Simulation summary

Task: estimate the transition-state theory on r2SCAN+rVV10 result for one CO2 molecule in H-containing amorphous SiBCN (8 at.% H, simulated as Si$_{28}$B$_{24}$N$_{54}$C$_8$H$_{10}$) (remark: not checked against measurements; the glass is a bond-switching model; for the intact gas, which may also react with the glass; may be too low, as a cell with no path isn't counted; uncertain by an order of magnitude or more; a real film may be far more permeable; in some cells the gas reacts beyond the saddle).
Answer: log10 of the permeation coefficient in mol/(m·s·Pa) (low-pressure limit, 200 °C, median of 3 cells) -23.9 and log10 of the permeation coefficient in mol/(m·s·Pa) (low-pressure limit, 400 °C, median of 3 cells) -21.4

Task: estimate the transition-state theory on PBE0-D3(BJ) on r2SCAN+rVV10 geometries result for one HCl molecule in low-density a-SiO$_2$ (remark: not checked against measurements; the glass is a bond-switching model; may hold only below about 10^5 Pa; uncertain by an order of magnitude or more; a real film may be far more permeable; in some cells the top is approximate, as no saddle converged).
Answer: log10 of the permeation coefficient in mol/(m·s·Pa) (low-pressure limit, 25 °C, median of 5 cells) -14.8

Q: What does transition-state theory on PBE0-D3(BJ) on r2SCAN+rVV10 geometries give for one H2 molecule in p-OSG (SiCOH) with 2 CH3 per 3 Si (cell composition Si$_{27}$C$_{18}$O$_{45}$H$_{54}$) (remark: not checked against measurements; the glass is a bond-switching model; may be far too high, as there is hardly a barrier; uncertain by an order of magnitude or more; a real film may be far more permeable; in some cells a lower path may be missing, or the gas only turns or shifts at the saddle, or the top is approximate, as no saddle converged, or one of the path's saddles is unconfirmed, so the barrier may be too low)?
A: The log10 of the permeation coefficient in mol/(m·s·Pa) (low-pressure limit, 25 °C, median of 5 cells) is -10.9, the log10 of the permeation coefficient in mol/(m·s·Pa) (low-pressure limit, 200 °C, median of 5 cells) is -11.0 and the log10 of the permeation coefficient in mol/(m·s·Pa) (low-pressure limit, 400 °C, median of 5 cells) is -11.0.

Q: What does transition-state theory on r2SCAN+rVV10 give for one He atom in borophosphosilicate glass with three B and two P to 14 Si (modelled as Si28B6P4O75) (remark: not checked against measurements; the glass is a bond-switching model; uncertain by an order of magnitude or more; a real film may be far more permeable)?
A: The log10 of the permeation coefficient in mol/(m·s·Pa) (low-pressure limit, 25 °C, median of 5 cells) is -16.1, the log10 of the permeation coefficient in mol/(m·s·Pa) (low-pressure limit, 200 °C, median of 5 cells) is -14.9, the log10 of the permeation coefficient in mol/(m·s·Pa) (low-pressure limit, 400 °C, median of 5 cells) is -14.2 and the log10 of the permeation coefficient in mol/(m·s·Pa) (low-pressure limit, 900 °C, median of 5 cells) is -13.6.

Task: estimate the transition-state theory on r2SCAN+rVV10 result for one Kr atom in organosilicate glass (SiCOH) with CH2 as a quarter of its bridges (modelled as Si32C16O48H32) (remark: not checked against measurements; the glass is a bond-switching model; uncertain by an order of magnitude or more; a real film may be far more permeable).
Answer: log10 of the permeation coefficient in mol/(m·s·Pa) (low-pressure limit, 200 °C, median of 5 cells) -24.0 and log10 of the permeation coefficient in mol/(m·s·Pa) (low-pressure limit, 400 °C, median of 5 cells) -21.1

Task: estimate the transition-state theory on r2SCAN+rVV10 result for one NH3 molecule in a-SiN:H with 20 at.% H (Si$_{44}$N$_{62}$H$_{26}$ model) (remark: not checked against measurements; the glass is a bond-switching model; for the intact gas, which may also react with the glass; uncertain by an order of magnitude or more; a real film may be far more permeable; in some cells a lower path may be missing).
Answer: log10 of the permeation coefficient in mol/(m·s·Pa) (low-pressure limit, 200 °C, median of 5 cells) -36.0 and log10 of the permeation coefficient in mol/(m·s·Pa) (low-pressure limit, 400 °C, median of 5 cells) -30.2

Q: What does transition-state theory on PBE0-D3(BJ) on r2SCAN+rVV10 geometries give for one He atom in HfAl$_2$O$_5$ with an amorphous structure (remark: not checked against measurements; a learned potential made the glass; uncertain by an order of magnitude or more; a real film may be far more permeable)?
A: The log10 of the permeation coefficient in mol/(m·s·Pa) (low-pressure limit, 25 °C, median of 5 cells) is -41.0, the log10 of the permeation coefficient in mol/(m·s·Pa) (low-pressure limit, 200 °C, median of 5 cells) is -30.8 and the log10 of the permeation coefficient in mol/(m·s·Pa) (low-pressure limit, 400 °C, median of 5 cells) is -25.7.

Task: estimate the transition-state theory on rev-vdW-DF2 on r2SCAN+rVV10 geometries result for one NH3 molecule in organosilicate glass (SiCOH) with one methyl group to three Si (modelled as Si30C10O55H30) (remark: not checked against measurements; the glass is a bond-switching model; uncertain by an order of magnitude or more; a real film may be far more permeable; in some cells what the saddle joins is unconfirmed, or a lower path may be missing, or the top is approximate, as no saddle converged).
Answer: log10 of the permeation coefficient in mol/(m·s·Pa) (low-pressure limit, 200 °C, median of 5 cells) -19.2 and log10 of the permeation coefficient in mol/(m·s·Pa) (low-pressure limit, 400 °C, median of 5 cells) -17.8

Q: What does transition-state theory on r2SCAN+rVV10 give for one NH3 molecule in fluorinated silicate glass (SiOF) containing 7 at.% F (Si$_{36}$F$_8$O$_{68}$ cell) (at one cell's bottleneck, in a ring of 8 Si and 8 O atoms, centred 1.71 Å from the nearest atom of the undisturbed glass, closest contact H to O 2.15 Å) (remark: not checked against measurements; the glass is a bond-switching model; may hold only below about 10^5 Pa; a lower path may be missing; uncertain by an order of magnitude or more; a real film may be far more permeable)?
A: The log10 P at 25 °C for that cell (dilute-gas permeability P in mol/(m·s·Pa)) is -24.7.

Task: estimate the transition-state theory on r2SCAN on r2SCAN+rVV10 geometries result for one triplet O2 molecule in HfSiO$_4$ with an amorphous structure (remark: not checked against measurements; a learned potential made the glass; the search can miss sites where the gas takes an electron or reacts; uncertain by an order of magnitude or more; a real film may be far more permeable; in some cells the energy may include a settling of the glass).
Answer: log10 of the permeation coefficient in mol/(m·s·Pa) (low-pressure limit, 25 °C, median of 5 cells) -43.2, log10 of the permeation coefficient in mol/(m·s·Pa) (low-pressure limit, 200 °C, median of 5 cells) -32.9, log10 of the permeation coefficient in mol/(m·s·Pa) (low-pressure limit, 400 °C, median of 5 cells) -27.7 and log10 of the permeation coefficient in mol/(m·s·Pa) (low-pressure limit, 900 °C, median of 5 cells) -22.3

Q: What does transition-state theory on r2SCAN on r2SCAN+rVV10 geometries give for one Ar atom in amorphous Si4O5N2 (remark: not checked against measurements; a learned potential made the glass; uncertain by an order of magnitude or more; a real film may be far more permeable)?
A: The log10 of the permeation coefficient in mol/(m·s·Pa) (low-pressure limit, 25 °C, median of 5 cells) is -55.2, the log10 of the permeation coefficient in mol/(m·s·Pa) (low-pressure limit, 200 °C, median of 5 cells) is -40.0, the log10 of the permeation coefficient in mol/(m·s·Pa) (low-pressure limit, 400 °C, median of 5 cells) is -32.2 and the log10 of the permeation coefficient in mol/(m·s·Pa) (low-pressure limit, 900 °C, median of 5 cells) is -24.4.

Q: What does transition-state theory on r2SCAN+rVV10 give for one N2 molecule in amorphous HfO2 (at one cell's bottleneck, in a ring of 4 Hf and 4 O atoms, centred 1.88 Å from the nearest atom of the undisturbed glass, closest contact N to O 2.24 Å) (remark: not checked against measurements; a learned potential made the glass; bonds of the glass change; for the intact gas, which may also react with the glass; a lower path may be missing; uncertain by an order of magnitude or more; a real film may be far more permeable)?
A: The log10 P at 25 °C for that cell (dilute-gas permeability P in mol/(m·s·Pa)) is -84.9, the log10 P at 200 °C for that cell (dilute-gas permeability P in mol/(m·s·Pa)) is -59.2 and the log10 P at 400 °C for that cell (dilute-gas permeability P in mol/(m·s·Pa)) is -46.1.

Q: What does transition-state theory on r2SCAN on r2SCAN+rVV10 geometries give for one H2O molecule in a-SiOₓ (x = 1.75, Si$_{40}$O$_{70}$ model) (remark: not checked against measurements; the glass is a bond-switching model; uncertain by an order of magnitude or more; a real film may be far more permeable)?
A: The log10 of the permeation coefficient in mol/(m·s·Pa) (low-pressure limit, 200 °C, median of 5 cells) is -21.4, the log10 of the permeation coefficient in mol/(m·s·Pa) (low-pressure limit, 400 °C, median of 5 cells) is -19.6 and the log10 of the permeation coefficient in mol/(m·s·Pa) (low-pressure limit, 900 °C, median of 5 cells) is -17.6.

Task: estimate the transition-state theory on r2SCAN+rVV10 result for one Ar atom in hydrogenated a-SiCN containing 21 atom % H (Si$_{46}$N$_{32}$C$_{26}$H$_{28}$ supercell) (at one cell's bottleneck, in a ring of 11 Si, 5 C and 6 N atoms, centred 1.69 Å from the nearest atom of the undisturbed glass, closest contact Ar to H 2.24 Å) (remark: not checked against measurements; the glass is a bond-switching model; uncertain by an order of magnitude or more; a real film may be far more permeable).
Answer: log10 P at 25 °C for that cell (dilute-gas permeability P in mol/(m·s·Pa)) -28.0, log10 P at 200 °C for that cell (dilute-gas permeability P in mol/(m·s·Pa)) -22.7 and log10 P at 400 °C for that cell (dilute-gas permeability P in mol/(m·s·Pa)) -20.0

Q: What does transition-state theory on PBE0-D3(BJ) on r2SCAN+rVV10 geometries give for one HF molecule in hydrogen-free a-SiOC containing 9 at.% carbon (Si$_{42}$C$_{10}$O$_{64}$ cell) (remark: not checked against measurements; the glass is a bond-switching model; for the intact gas, which may also react with the glass; uncertain by an order of magnitude or more; a real film may be far more permeable; in some cells a lower path may be missing, or one of the path's saddles is unconfirmed, so the barrier may be too low)?
A: The log10 of the permeation coefficient in mol/(m·s·Pa) (low-pressure limit, 200 °C, median of 5 cells) is -14.7, the log10 of the permeation coefficient in mol/(m·s·Pa) (low-pressure limit, 400 °C, median of 5 cells) is -14.7 and the log10 of the permeation coefficient in mol/(m·s·Pa) (low-pressure limit, 900 °C, median of 5 cells) is -14.7.

Q: What does transition-state theory on r2SCAN+rVV10 give for one NO molecule in a-SiC:H with 42 at.% H (modeled as Si$_{40}$C$_{44}$H$_{60}$) (at one cell's bottleneck, centred 1.61 Å from the nearest atom of the undisturbed glass, closest contact N to H 1.92 Å) (remark: not checked against measurements; the glass is a bond-switching model; the search can miss sites where the gas takes an electron or reacts; for the intact gas, which may also react with the glass; uncertain by an order of magnitude or more; a real film may be far more permeable)?
A: The log10 P at 25 °C for that cell (dilute-gas permeability P in mol/(m·s·Pa)) is -29.0, the log10 P at 200 °C for that cell (dilute-gas permeability P in mol/(m·s·Pa)) is -24.1 and the log10 P at 400 °C for that cell (dilute-gas permeability P in mol/(m·s·Pa)) is -21.5.

Task: estimate the transition-state theory on r2SCAN+rVV10 result for one Ar atom in hydrogenated a-C containing 36 atom % H (C$_{96}$H$_{54}$ supercell) (at one cell's bottleneck, centred 1.6 Å from the nearest atom of the undisturbed glass, closest contact Ar to H 2.04 Å) (remark: not checked against measurements; the glass is a bond-switching model; uncertain by an order of magnitude or more; a real film may be far more permeable).
Answer: log10 P at 25 °C for that cell (dilute-gas permeability P in mol/(m·s·Pa)) -53.9, log10 P at 200 °C for that cell (dilute-gas permeability P in mol/(m·s·Pa)) -39.3 and log10 P at 400 °C for that cell (dilute-gas permeability P in mol/(m·s·Pa)) -31.9

Task: estimate the transition-state theory on r2SCAN+rVV10 result for one H2 molecule in MgSiO$_3$ with an amorphous structure (remark: not checked against measurements; a learned potential made the glass; uncertain by an order of magnitude or more; a real film may be far more permeable; in some cells counted from a lower form of the glass, or a lower path may be missing).
Answer: log10 of the permeation coefficient in mol/(m·s·Pa) (low-pressure limit, 25 °C, median of 5 cells) -37.8, log10 of the permeation coefficient in mol/(m·s·Pa) (low-pressure limit, 200 °C, median of 5 cells) -28.8, log10 of the permeation coefficient in mol/(m·s·Pa) (low-pressure limit, 400 °C, median of 5 cells) -24.3 and log10 of the permeation coefficient in mol/(m·s·Pa) (low-pressure limit, 900 °C, median of 5 cells) -19.6

Q: What does transition-state theory on r2SCAN on r2SCAN+rVV10 geometries give for one He atom in P-doped silica glass (PSG, atomic P/Si = 1/8, Si$_{32}$P$_4$O$_{74}$ supercell) (remark: not checked against measurements; the glass is a bond-switching model; uncertain by an order of magnitude or more; a real film may be far more permeable)?
A: The log10 of the permeation coefficient in mol/(m·s·Pa) (low-pressure limit, 25 °C, median of 5 cells) is -17.7, the log10 of the permeation coefficient in mol/(m·s·Pa) (low-pressure limit, 200 °C, median of 5 cells) is -16.0, the log10 of the permeation coefficient in mol/(m·s·Pa) (low-pressure limit, 400 °C, median of 5 cells) is -15.2 and the log10 of the permeation coefficient in mol/(m·s·Pa) (low-pressure limit, 900 °C, median of 5 cells) is -14.2.

Task: estimate the transition-state theory on rev-vdW-DF2 on r2SCAN+rVV10 geometries result for one H2O molecule in silicon-rich hydrogenated amorphous silicon nitride (SiN:H) with 13% H (modelled as Si52N56H16) (remark: not checked against measurements; the glass is a bond-switching model; for the intact gas, which may also react with the glass; may be too low, as a cell with no path isn't counted; uncertain by an order of magnitude or more; a real film may be far more permeable).
Answer: log10 of the permeability in mol/(m s Pa) (dilute gas, 200 °C, median from one cell) -61.6 and log10 of the permeability in mol/(m s Pa) (dilute gas, 400 °C, median from one cell) -48.2

Task: estimate the transition-state theory on r2SCAN+rVV10 result for one Kr atom in Si$_3$N$_4$ with an amorphous structure (remark: not checked against measurements; a learned potential made the glass; uncertain by an order of magnitude or more; a real film may be far more permeable; in some cells a lower path may be missing).
Answer: log10 of the permeation coefficient in mol/(m·s·Pa) (low-pressure limit, 25 °C, median of 5 cells) -167.6, log10 of the permeation coefficient in mol/(m·s·Pa) (low-pressure limit, 200 °C, median of 5 cells) -111.1, log10 of the permeation coefficient in mol/(m·s·Pa) (low-pressure limit, 400 °C, median of 5 cells) -82.5 and log10 of the permeation coefficient in mol/(m·s·Pa) (low-pressure limit, 900 °C, median of 5 cells) -53.7

Q: What does transition-state theory on r2SCAN+rVV10 give for one HF molecule in hydrogenated amorphous silicon carbonitride (SiCN:H) with 39% H (modelled as Si36N22C28H54) (at one cell's bottleneck, centred 2.02 Å from the nearest atom of the undisturbed glass, closest contact H to H 1.86 Å) (remark: not checked against measurements; the glass is a bond-switching model; for the intact gas, which may also react with the glass; a lower path may be missing; uncertain by an order of magnitude or more; a real film may be far more permeable)?
A: The log10 P at 200 °C for that cell (dilute-gas permeability P in mol/(m·s·Pa)) is -12.3 and the log10 P at 400 °C for that cell (dilute-gas permeability P in mol/(m·s·Pa)) is -12.8.

Q: What does transition-state theory on r2SCAN+rVV10 give for one Ar atom in H$_{12}$Si$_{108}$ model of a-Si:H with 10% H (at one cell's bottleneck, in a ring of 11 Si atoms, centred 0.77 Å from the nearest atom of the undisturbed glass, closest contact Ar to H 2.27 Å) (remark: not checked against measurements; a learned potential made the glass; uncertain by an order of magnitude or more; a real film may be far more permeable)?
A: The log10 P at 25 °C for that cell (dilute-gas permeability P in mol/(m·s·Pa)) is -65.5, the log10 P at 200 °C for that cell (dilute-gas permeability P in mol/(m·s·Pa)) is -46.6 and the log10 P at 400 °C for that cell (dilute-gas permeability P in mol/(m·s·Pa)) is -37.0.

Task: estimate the transition-state theory on r2SCAN on r2SCAN+rVV10 geometries result for one He atom in amorphous ZrO2 (remark: not checked against measurements; a learned potential made the glass; uncertain by an order of magnitude or more; a real film may be far more permeable).
Answer: log10 of the permeation coefficient in mol/(m·s·Pa) (low-pressure limit, 25 °C, median of 5 cells) -48.2, log10 of the permeation coefficient in mol/(m·s·Pa) (low-pressure limit, 200 °C, median of 5 cells) -35.3 and log10 of the permeation coefficient in mol/(m·s·Pa) (low-pressure limit, 400 °C, median of 5 cells) -28.8